{"compound": "Ba3EuI8", "space_group": "I4/mmm", "method": "r2SCAN+rVV10", "magnetization M [μ_B/atom]": 0.58}